With DFT-HSE06, we obtain for Te in place of Si at the interface of NiSi2(111) on Si(111), type B (1.95×10¹⁴ per cm²) (remark: an idealized interface; the same calculation in r2SCAN failed its lab check) an electron injection barrier at the contact of 0.29 eV and a p-type Schottky barrier height of 0.86 eV.
With r2SCAN with HSE06 band edges, we obtain for the Au–ZnSe(110) interface (remark: this method failed a lab check: a barrier's change between two contacts on one III–V crystal; this method failed a lab check: a barrier's change between two nitrides or other such compounds on Si or Ge) a Schottky barrier height for electrons of 1.13 eV and a Schottky barrier height for holes of 1.17 eV. Experimentally, Au on ZnSe has a Schottky barrier for electrons of 1.36 eV (300 K, vacuum cleaved, photoresponse) and a Schottky barrier for holes of 1.34 eV (interface Fermi level above valence-band maximum).
With r2SCAN with hybrid band edges, after melting in r2SCAN, we obtain for amorphous SiO2 on SiGe (remark: this method failed its lab check) an electron injection barrier of 3.474 eV and a hole injection barrier of 5.475 eV.
Calculations on the MoSi$_2$(110)/MgB$_7$(001) interface with r2SCAN+rVV10 with HSE06 band edges (remark: this method failed a lab check: a barrier's change between two metals on one substrate) yield a Schottky barrier height for electrons of 0.61 eV and a Schottky barrier height for holes of 1.55 eV.
Calculations on the cubic TaN(100)/GdGaO$_3$(001) interface with r2SCAN+rVV10 with HSE06 band edges (remark: this method failed a lab check: a barrier's change between two metals on one substrate; 4f levels left out) yield a Schottky barrier height for electrons of 1.34 eV and a Schottky barrier height for holes of 4.48 eV.
With r2SCAN+rVV10 with HSE06 band edges, we obtain for the SrMg(111)/Ca$_2$GeO$_4$(010) interface (remark: this method failed a lab check: a barrier's change between two metals on one substrate) a Schottky barrier height for electrons of 0.30 eV and a Schottky barrier height for holes of 5.15 eV.
Calculations on amorphous Ti0.6B0.4O1.8 on GaN with r2SCAN with hybrid band edges (remark: a learned potential made the glass; this method failed a lab check: barrier for electrons) yield an electron injection barrier of 1.28 eV.
Calculations on the YB$_2$–c-BN(001) interface with r2SCAN with HSE06 band edges (remark: this method failed its lab check) yield a Schottky barrier height for electrons of 3.07 eV and a Schottky barrier height for holes of 2.72 eV.